{"compound": "trigonal Cd2Al2Te4Se", "space_group": "P-3m1, No. 164", "method": "vdW-DF-cx", "remark": "doubtful: the gap is so narrow that the bands may be inverted", "hole effective mass (harmonic mean over directions) [m_0]": 0.448}
{"compound": "rhombohedral Y4PdCu2Zn", "space_group": "R-3m, No. 166", "method": "optB86b-vdW", "N(E) within ~0.2 eV of EF [states/eV per atom]": 0.623}
{"compound": "trigonal AlBN2", "space_group": "P3m1, No. 156", "method": "PBEsol", "mean atomic volume [Å^3/atom]": 8}
{"compound": "tetragonal SmNi2Sb2", "space_group": "I4/mmm, No. 139", "method": "PBEsol", "remark": "not the ground state", "volumetric mass density [g/cm^3]": 8.602, "average distance from each atom to its closest neighbor [Å]": 2.654, "a [Å]": 4.315, "unit-cell parameter c [Å]": 10.60, "⟨d⟩ from the Sm site to its 18 NNs [Å]": 3.447}
{"compound": "In2O3", "space_group": "Cmc21", "system": "+1.5% biaxial strain in the (001) plane", "method": "r²SCAN+rVV10", "remark": "doubtful", "hole effective mass (harmonic mean over directions) [m_0]": 2.097}
{"compound": "trigonal ScCuP2Se6", "space_group": "P-31c, No. 163", "method": "rev-vdW-DF2", "conduction-band effective mass [m_0]": 1.56}
{"compound": "Sr5Pt2Sn", "space_group": "I4/mcm", "method": "OFR2", "computed Eg [eV]": 0.0}
{"compound": "rhombohedral Cs4CdIn2Cl12", "space_group": "R-3m, No. 166", "method": "PET-OMAD-S (machine-learned potential)", "formation enthalpy [eV per atom]": -1.6}
{"compound": "triclinic V2MoTe6", "space_group": "P-1, No. 2", "method": "BEEF-vdW", "remark": "doubtful: it includes the strain energy of another functional's geometry", "formation enthalpy [eV per atom]": -0.2}
{"compound": "trigonal Ge3SSe3Te2", "space_group": "P3m1, No. 156", "system": "-2.4% isotropic strain within the (0001) plane", "method": "rev-vdW-DF2", "mean atomic volume [Å^3/atom]": 23}
{"compound": "orthorhombic Mo3B4", "space_group": "Immm, No. 71", "method": "HSE06", "bulk elastic modulus [GPa]": 336}
{"compound": "monoclinic Ga4NP2As", "space_group": "Pm, No. 6", "method": "PBEsol", "mean atomic volume [Å^3/atom]": 18}